According to r2SCAN, an O atom (bonded to 3 Ga and 1 Zn at 1.88 to 2.14 Å) in amorphous Ga-Zn-O with Ga:Zn = 1:2 (defect-free, melt-quenched sample 6) (remark: such values missed their lab check; a learned potential made the glass; the sign means little, as η is near 1) has a C_Q(¹⁷O) of -2.55 MHz and a quadrupolar asymmetry of 0.94.
At the HSE06 on r2SCAN geometries level, an O atom (bonded to 1 In and 2 Ga; 3.34 Å from the defect) at interstitial H (charge -1; as H on metal; nearest metals Ga at 1.5 Å, Ga at 2.5 Å, Ga at 3.0 Å, Ga at 3.1 Å and Ga at 3.3 Å) in amorphous In-Ga oxide (In:Ga = 1:2) (remark: such values missed their lab check; a learned potential made the glass; usually not the lowest form at this charge) shows a C_Q(¹⁷O) of 5.62 MHz.
According to LAK on r2SCAN geometries, an O atom (bonded to 2 Ga and 2 Zn; 3.76 Å from the defect) at an O vacancy with one H 4.8 Å away (charge -1; as H on metal; the missing O was bonded to 1 In and 2 Zn; the metals nearest to the vacant site are In at 1.4 Å, Zn at 2.0 Å, Zn at 2.5 Å, Zn at 3.1 Å and Zn at 3.3 Å) in amorphous indium gallium zinc oxide with an atomic ratio of In:Ga:Zn = 1:1:2 (remark: such values missed their lab check; a learned potential made the glass; metals trap two of the electrons, and in HSE06 such forms are almost never as stable as charge +1) has a C_Q(¹⁷O) of 2.98 MHz.
According to HSE06 on r2SCAN geometries, an O atom (bonded to 2 Ga and 1 Zn; 3.94 Å from the defect) at an O vacancy (charge +2; the missing O was bonded to 2 Ga and 1 Zn; nearest metals Zn at 1.8 Å, Ga at 2.1 Å, Ga at 2.6 Å, Zn at 3.0 Å and Ga at 3.3 Å) in amorphous Ga-Zn-O with Ga:Zn = 2:1 (remark: such values missed their lab check; a learned potential made the glass) has a C_Q(¹⁷O) of 4.09 MHz.
At the HSE06 on r2SCAN geometries level, an O atom (neighbours Zn at 1.93 Å (which has 4 O), Zn at 1.97 Å (4 O), Zn at 1.98 Å (4 O), Zn at 2.40 Å (4 O); 2.7 Å from the defect) at an O vacancy holding one H (charge +1; as H on metal; the missing O was bonded to 4 Zn; nearest metals Zn at 1.9 Å, Zn at 2.0 Å, Zn at 2.0 Å, Zn at 3.0 Å and Zn at 3.5 Å) in amorphous In-Zn-O with In:Zn = 1:3 (remark: such values missed their lab check; a learned potential made the glass) shows a C_Q(¹⁷O) of 2.55 MHz and a quadrupolar asymmetry of 0.74.
At the LAK on r2SCAN geometries level, an O atom (bonded to 1 In and 2 Ga; 2.87 Å from the defect) at an O vacancy holding one H (charge +1; as H on metal; the missing O was bonded to 1 In, 2 Ga and 1 Zn; nearest metals Ga at 1.8 Å, Zn at 2.1 Å, Ga at 2.3 Å, In at 2.4 Å and Ga at 3.5 Å) in amorphous indium gallium zinc oxide with an atomic ratio of In:Ga:Zn = 1:4:1 (remark: such values missed their lab check; a learned potential made the glass) shows a C_Q(¹⁷O) of 5.38 MHz.
At the r2SCAN level, an O atom (bonded to 3 In and 2 Zn; 3.30 Å from the defect) at an O vacancy with one H 2.4 Å away (charge -1; as H on metal; the missing O was bonded to 2 In and 2 Zn; the metals nearest to the vacant site are In at 1.8 Å, Zn at 2.2 Å, In at 2.4 Å, Zn at 2.4 Å and Zn at 3.5 Å) in amorphous In-Zn-O with In:Zn = 1:2 (remark: such values missed their lab check; a learned potential made the glass; it may ionize in a larger cell; metals trap two of the electrons, and in HSE06 such forms are almost never as stable as charge +1) shows a C_Q(¹⁷O) of 1.22 MHz and a quadrupolar asymmetry of 0.38.
According to HSE06 on r2SCAN geometries, an O atom (bonded to 1 In, 1 Ga and 2 Zn; 3.49 Å from the defect) at interstitial H (charge +1; as a hydroxyl; nearest metals Zn at 2.4 Å, Zn at 2.4 Å, Zn at 2.4 Å, Zn at 2.6 Å and In at 2.7 Å) in amorphous indium gallium zinc oxide with an atomic ratio of In:Ga:Zn = 1:1:4 (remark: such values missed their lab check; a learned potential made the glass; includes a lasting rearrangement of the glass) has a C_Q(¹⁷O) of 1.16 MHz.
According to r2SCAN, an O atom (bonded to 1 Ga and 2 Zn; to 1 Ga and 3 Zn without the defect; 3.16 Å from the defect) at an O vacancy (charge +2; the missing O was bonded to 1 Ga and 3 Zn; nearest metals Zn at 2.3 Å, Zn at 2.4 Å, Zn at 2.5 Å, Ga at 3.1 Å and Zn at 3.4 Å) in amorphous Ga-Zn-O with Ga:Zn = 1:5 (remark: such values missed their lab check; a learned potential made the glass; includes a lasting rearrangement of the glass; the sign means little, as η is near 1) has a C_Q(¹⁷O) of -5.55 MHz and a quadrupolar asymmetry of 0.90.
According to HSE06 on r2SCAN geometries, an O atom (bonded to 3 In and 1 Ga at 1.97 to 2.41 Å) in amorphous In-Ga-O with In:Ga = 2:1 (defect-free, melt-quenched sample 8) (remark: such values missed their lab check; a learned potential made the glass) has a C_Q(¹⁷O) of -3.17 MHz.
According to HSE06 on r2SCAN geometries, an O atom (bonded to 2 In and 2 Zn; 2.45 Å from the defect) at interstitial H (charge +1; as a hydroxyl; nearest metals Zn at 2.5 Å, Zn at 2.5 Å, Zn at 2.5 Å, Zn at 2.6 Å and Zn at 2.8 Å) in amorphous indium gallium zinc oxide with an atomic ratio of In:Ga:Zn = 5:1:6 (remark: such values missed their lab check; a learned potential made the glass; includes a lasting rearrangement of the glass) has a C_Q(¹⁷O) of -2.00 MHz.
According to LAK on r2SCAN geometries, an O atom (neighbours Zn at 1.94 Å (which has 3 O), Zn at 1.97 Å (4 O), Zn at 2.04 Å (4 O), In at 2.14 Å (5 O); 2.63 Å from the defect) at interstitial H (charge -1; as H on metal; nearest metals Zn at 1.6 Å, Zn at 1.6 Å, Zn at 2.6 Å, Zn at 2.7 Å and Zn at 2.9 Å) in amorphous In-Zn-O with In:Zn = 1:5 (remark: such values missed their lab check; a learned potential made the glass; the structure isn't a minimum in HSE06; usually not the lowest form at this charge; includes a lasting rearrangement of the glass) has a C_Q(¹⁷O) of -1.83 MHz and a quadrupolar asymmetry of 0.48.